Calculations on the reaction SiHCl3* → SiHCl2* + Cl* on Si-terminated tetragonal MoSi2(112) precovered with 16.9 Si per nm² (1.24 nm² cell) with harmonic transition-state theory on r2SCAN+rVV10//rev-vdW-DF2 (remark: the same calculation in rev-vdW-DF2 missed its lab check on clean surfaces' barriers; the surface itself rearranges; the layer rearranges into a lower form than its reference; the layer has a lower arrangement that the search missed; counts from the reactant's rearranged layer; the top may be too high, as its layer is in a higher form than the reactant's) yield a log10 of the forward rate constant in s⁻¹ (200 °C) of 4.9, a log10 of the forward rate constant in s⁻¹ (300 °C) of 6.1 and a log10 of the forward rate constant in s⁻¹ (400 °C) of 7.0.

With harmonic transition-state theory on RPBE//rev-vdW-DF2, we obtain for the dissociation of adsorbed NH<sub>3</sub> into adsorbed NH<sub>2</sub> and H on PF<sub>3</sub>-precovered Ru(0001) (2.9 PF<sub>3</sub> per nm²) (1.02 nm² cell) a log10 of the forward rate constant in s⁻¹ (200 °C) of -1.1, a log10 of the forward rate constant in s⁻¹ (300 °C) of 1.3, a log10 of the forward rate constant in s⁻¹ (400 °C) of 3.0 and a log10 of the backward rate constant in s⁻¹ (300 °C, per site at unit coverages) of 2.1.

With harmonic transition-state theory on r2SCAN+rVV10//rev-vdW-DF2, we obtain for the elementary step HCOOH* → HCOO* + H* on EtCp-covered Rh(111) (1.9 EtCp nm⁻²) (1.57 nm² cell) (remark: the same calculation in rev-vdW-DF2 missed its lab check on clean surfaces' barriers; the slab's lower magnetic state isn't used) a log10 of the forward rate constant in s⁻¹ (200 °C) of 13.0, a log10 of the forward rate constant in s⁻¹ (300 °C) of 13.1, a log10 of the forward rate constant in s⁻¹ (400 °C) of 13.1 and a log10 of the backward rate constant in s⁻¹ (300 °C, per site at unit coverages) of 5.2.

Calculations on the surface reaction BH<sub>3</sub>* + Cl* ⟶ BH<sub>2</sub>* + HCl* on the W(110) slab with harmonic transition-state theory on rev-vdW-DF2 (remark: this method missed its lab check on barriers) yield a log10 of the forward rate constant in s⁻¹ (200 °C, per site at unit coverages) of -8.9, a log10 of the forward rate constant in s⁻¹ (300 °C, per site at unit coverages) of -4.7, a log10 of the forward rate constant in s⁻¹ (400 °C, per site at unit coverages) of -1.7 and a log10 of the backward rate constant in s⁻¹ (300 °C, per site at unit coverages) of 11.4.

Calculations on the reaction Pt(CH3)2(CO)2* → Pt(CH3)(CO)2* + CH3* on Si-terminated PtSi(011) (axes b < a < c) precovered with 17.7 Pt per nm² (1.58 nm² cell) with harmonic transition-state theory on r2SCAN+rVV10//rev-vdW-DF2 (remark: the same calculation in rev-vdW-DF2 missed its lab check on clean surfaces' barriers; an adsorbed state may be short-lived; it may split as it lands; may be too fast, as any rise to the separated fragments isn't counted) yield a log10 of the forward rate constant in s⁻¹ (200 °C) of 8.3, a log10 of the forward rate constant in s⁻¹ (300 °C) of 9.1 and a log10 of the forward rate constant in s⁻¹ (400 °C) of 9.7.

With harmonic transition-state theory on RPBE//rev-vdW-DF2, we obtain for CH<sub>3</sub>OH(a) → CH<sub>2</sub>OH(a) + H(a) on the Al-terminated (10-11) face of Ni<sub>2</sub>Al<sub>3</sub> a log10 of the forward rate constant in s⁻¹ (200 °C) of -2.5, a log10 of the forward rate constant in s⁻¹ (300 °C) of -0.1, a log10 of the forward rate constant in s⁻¹ (400 °C) of 1.7, a log10 of the backward rate constant in s⁻¹ (300 °C, per site at unit coverages) of -3.7 and a log10 of the reaction probability per collision from the gas (300 °C) of -12.6.

Calculations on Al(CH3)Cl2* splitting into AlCl2* and CH3* on the (110) facet of D0₂₃-ZrAl3, Al-terminated with harmonic transition-state theory on RPBE//rev-vdW-DF2 yield a log10 of the forward rate constant in s⁻¹ (200 °C) of 8.6, a log10 of the forward rate constant in s⁻¹ (300 °C) of 9.3, a log10 of the forward rate constant in s⁻¹ (400 °C) of 9.7, a log10 of the backward rate constant in s⁻¹ (300 °C, per site at unit coverages) of 10.6 and a log10 of the reaction probability per collision from the gas (300 °C) of 0.0.

With harmonic transition-state theory on optB88-vdW//rev-vdW-DF2, we obtain for the reaction Si3H8* → SiH3SiHSiH3* + H* on Si-terminated TaSi2(10-12) precovered with 7.9 CH3 per nm² (1.53 nm² cell) (remark: the same calculation in rev-vdW-DF2 missed its lab check on clean surfaces' barriers; the surface itself rearranges; the layer rearranges into a lower form than its reference; an adsorbed state may be short-lived; it may split as it lands; the layer has a lower arrangement that the search missed; the saddle has no imaginary mode on a rigid slab; counts from the reactant's rearranged layer; the top may be too high, as its layer is in a higher form than the reactant's; the saddle is mainly another motion than the bond's breaking; further bonds break past the saddle) a log10 of the forward rate constant in s⁻¹ (200 °C) of -10.4, a log10 of the forward rate constant in s⁻¹ (300 °C) of -7.1 and a log10 of the forward rate constant in s⁻¹ (400 °C) of -4.7.

With harmonic transition-state theory on optB88-vdW//rev-vdW-DF2, we obtain for the reaction CoCp(CO)2* → Co(cyclo[CCHCHCHCH])(CO)2* + H* on Si-terminated CoSi2(111) precovered with 5.4 CH3 per nm² (1.49 nm² cell) (remark: the same calculation in rev-vdW-DF2 missed its lab check on clean surfaces' barriers; the surface itself rearranges; may be too fast, as any rise to the separated fragments isn't counted) a log10 of the forward rate constant in s⁻¹ (200 °C) of 6.5, a log10 of the forward rate constant in s⁻¹ (300 °C) of 8.0, a log10 of the forward rate constant in s⁻¹ (400 °C) of 9.1 and a log10 of the reaction probability per collision from the gas (300 °C, if the layer doesn't block it) of -0.4.

Calculations on the reaction tmeda* → CH3N(CH2)CH2CH2N(CH3)CH3* + H* on Al-terminated NiAl(100) (tmeda: tetramethylethylenediamine) with harmonic transition-state theory on rev-vdW-DF2 (remark: this method missed its lab check on barriers) yield a log10 of the forward rate constant in s⁻¹ (200 °C) of 2.1, a log10 of the forward rate constant in s⁻¹ (300 °C) of 4.0, a log10 of the forward rate constant in s⁻¹ (400 °C) of 5.4, a log10 of the backward rate constant in s⁻¹ (300 °C, per site at unit coverages) of -2.9 and a log10 of the reaction probability per collision from the gas (300 °C) of -0.9.

Calculations on adsorbed CH<sub>3</sub>N → adsorbed CH<sub>2</sub>N + adsorbed H on θ-CuAl<sub>2</sub>(101) with Al/Cu termination with harmonic transition-state theory on optB88-vdW//rev-vdW-DF2 (remark: the same calculation in rev-vdW-DF2 missed its lab check on barriers) yield a log10 of the forward rate constant in s⁻¹ (200 °C) of -0.6, a log10 of the forward rate constant in s⁻¹ (300 °C) of 1.8, a log10 of the forward rate constant in s⁻¹ (400 °C) of 3.4 and a log10 of the backward rate constant in s⁻¹ (300 °C, per site at unit coverages) of 6.0.

With harmonic transition-state theory on rev-vdW-DF2, we obtain for the reaction SiClF* → SiF* + Cl* on Si-terminated HfSi(210) (axes b < c < a) (remark: this method missed its lab check on barriers) a log10 of the forward rate constant in s⁻¹ (200 °C) of 10.8, a log10 of the forward rate constant in s⁻¹ (300 °C) of 11.2, a log10 of the forward rate constant in s⁻¹ (400 °C) of 11.4 and a log10 of the backward rate constant in s⁻¹ (300 °C, per site at unit coverages) of 10.3.

Calculations on the reaction Al(C2H5)2F* → Al(C2H5)F* + C2H5* on Al/Ru-terminated RuAl(110) with harmonic transition-state theory on rev-vdW-DF2 (remark: this method missed its lab check on barriers) yield a log10 of the forward rate constant in s⁻¹ (200 °C) of 12.0, a log10 of the forward rate constant in s⁻¹ (300 °C) of 12.1, a log10 of the forward rate constant in s⁻¹ (400 °C) of 12.2, a log10 of the backward rate constant in s⁻¹ (300 °C, per site at unit coverages) of 8.9 and a log10 of the reaction probability per collision from the gas (300 °C) of 0.0.

With harmonic transition-state theory on rev-vdW-DF2, we obtain for the reaction Hf(N(CH3)2)3(NH2)* → Hf(N(CH3)2)3(NH)* + H* on Hf/N-terminated HfN(100) (remark: this method missed its lab check on barriers) a log10 of the forward rate constant in s⁻¹ (200 °C) of 1.6, a log10 of the forward rate constant in s⁻¹ (300 °C) of 3.6, a log10 of the forward rate constant in s⁻¹ (400 °C) of 5.1 and a log10 of the backward rate constant in s⁻¹ (300 °C, per site at unit coverages) of -2.3.

Calculations on the reaction CHCCHCHCCH2C* → CHCCHCHC* + CH2C* on Ir(100) with harmonic transition-state theory on RPBE//rev-vdW-DF2 yield a log10 of the forward rate constant in s⁻¹ (200 °C) of 2.9, a log10 of the forward rate constant in s⁻¹ (300 °C) of 4.8, a log10 of the forward rate constant in s⁻¹ (400 °C) of 6.2 and a log10 of the backward rate constant in s⁻¹ (300 °C, per site at unit coverages) of 4.4.

Calculations on the splitting of surface-bound CH<sub>3</sub>N into surface-bound CH<sub>2</sub>N and one hydrogen adatom on the nickel/silicon-terminated (010) face of NiSi (b the shortest axis, c the longest) with harmonic transition-state theory on rev-vdW-DF2 (remark: this method missed its lab check on barriers; the barrier may be too low, as DFT didn't follow the whole path) yield a log10 of the forward rate constant in s⁻¹ (200 °C) of 1.0, a log10 of the forward rate constant in s⁻¹ (300 °C) of 3.0, a log10 of the forward rate constant in s⁻¹ (400 °C) of 4.5 and a log10 of the backward rate constant in s⁻¹ (300 °C, per site at unit coverages) of 6.9.

With harmonic transition-state theory on RPBE//rev-vdW-DF2, we obtain for CO<sub>2</sub>* → CO* + O* on Si-terminated tetragonal WSi<sub>2</sub>(112) with 12.9 O/nm² preadsorbed (1.24 nm² cell) (remark: the surface itself rearranges; the layer rearranges into a higher form than its reference, and a lower one may exist; may include a further rebuilding of the surface; the reactant is unbound in this method, so this means little) a log10 of the forward rate constant in s⁻¹ (200 °C) of 0.5, a log10 of the forward rate constant in s⁻¹ (300 °C) of 2.9 and a log10 of the forward rate constant in s⁻¹ (400 °C) of 4.5.

Calculations on the reaction Pt(CH3)2(cod)* → Pt(CH3)(cod)* + CH3* on Pt(111) (cod: 1,5-cyclooctadiene) with harmonic transition-state theory on r2SCAN+rVV10//rev-vdW-DF2 (remark: the same calculation in rev-vdW-DF2 missed its lab check on barriers; it probably has a faster way to split) yield a log10 of the forward rate constant in s⁻¹ (200 °C) of 7.6, a log10 of the forward rate constant in s⁻¹ (300 °C) of 8.6, a log10 of the forward rate constant in s⁻¹ (400 °C) of 9.3, a log10 of the backward rate constant in s⁻¹ (300 °C, per site at unit coverages) of 1.9 and a log10 of the reaction probability per collision from the gas (300 °C) of 0.0.

Calculations on the reaction AlH3(N(CH3)3)* → AlH3* + N(CH3)3* on Al/Ir-terminated IrAl(110) precovered with 6.8 Cl per nm² (1.02 nm² cell) with harmonic transition-state theory on r2SCAN+rVV10//rev-vdW-DF2 (remark: the same calculation in rev-vdW-DF2 missed its lab check on clean surfaces' barriers; it may split as it lands; may be too fast, as any rise to the separated fragments isn't counted) yield a log10 of the forward rate constant in s⁻¹ (200 °C) of 3.5, a log10 of the forward rate constant in s⁻¹ (300 °C) of 5.4 and a log10 of the forward rate constant in s⁻¹ (400 °C) of 6.8.

Calculations on the elementary step Me-amd* + O* → CH<sub>3</sub>NC(CH<sub>3</sub>)NCH<sub>2</sub>* + OH* on the Co(0001) surface (Me-amd: N,N'-dimethylacetamidinate) with harmonic transition-state theory on RPBE//rev-vdW-DF2 yield a log10 of the forward rate constant in s⁻¹ (200 °C, per site at unit coverages) of 0.5, a log10 of the forward rate constant in s⁻¹ (300 °C, per site at unit coverages) of 2.7, a log10 of the forward rate constant in s⁻¹ (400 °C, per site at unit coverages) of 4.3 and a log10 of the backward rate constant in s⁻¹ (300 °C, per site at unit coverages) of 4.7.

Calculations on the reaction SiFN(CH3)2* → SiN(CH3)2* + F* on Si-terminated ZrSi2(021) (axes c < a < b) with harmonic transition-state theory on RPBE//rev-vdW-DF2 (remark: the barrier may be too low, as DFT didn't follow the whole path) yield a log10 of the forward rate constant in s⁻¹ (200 °C) of 8.5, a log10 of the forward rate constant in s⁻¹ (300 °C) of 9.3, a log10 of the forward rate constant in s⁻¹ (400 °C) of 9.9 and a log10 of the backward rate constant in s⁻¹ (300 °C, per site at unit coverages) of 5.0.

With harmonic transition-state theory on RPBE//rev-vdW-DF2, we obtain for Mo(C<sub>6</sub>H<sub>6</sub>)(CO)(a) → Mo(CO)(a) + C<sub>6</sub>H<sub>6</sub>(a) on the molybdenum (110) surface (remark: an adsorbate's ring lies on the surface, and has nearly left its metal; close to its periodic image, so may depend on the cell's size) a log10 of the forward rate constant in s⁻¹ (200 °C) of 6.0, a log10 of the forward rate constant in s⁻¹ (300 °C) of 7.3 and a log10 of the forward rate constant in s⁻¹ (400 °C) of 8.2.

With harmonic transition-state theory on optB88-vdW//rev-vdW-DF2, we obtain for the reaction Co(tmeda)Cl2* → Co(CH3N(CH2)CH2CH2N(CH3)CH3)Cl2* + H* on Co/Si-terminated CoSi(100) precovered with 5.1 CH3 per nm² (1.56 nm² cell, tmeda: tetramethylethylenediamine) (remark: the same calculation in rev-vdW-DF2 missed its lab check on clean surfaces' barriers; the barrier may be too low, as DFT didn't follow the whole path; may be too fast, as any rise to the separated fragments isn't counted) a log10 of the forward rate constant in s⁻¹ (200 °C) of -3.6, a log10 of the forward rate constant in s⁻¹ (300 °C) of -0.6, a log10 of the forward rate constant in s⁻¹ (400 °C) of 1.5 and a log10 of the reaction probability per collision from the gas (300 °C, if the layer doesn't block it) of -1.7.

With harmonic transition-state theory on r2SCAN+rVV10//rev-vdW-DF2, we obtain for the reaction AlH(dmap)* → Al(dmap)* + H* on Al/Cu-terminated η2-CuAl(001) (axes b < c < a) (dmap: 1-dimethylamino-2-propoxide) (remark: the same calculation in rev-vdW-DF2 missed its lab check on barriers) a log10 of the forward rate constant in s⁻¹ (200 °C) of 6.0, a log10 of the forward rate constant in s⁻¹ (300 °C) of 7.3, a log10 of the forward rate constant in s⁻¹ (400 °C) of 8.2 and a log10 of the backward rate constant in s⁻¹ (300 °C, per site at unit coverages) of 10.0.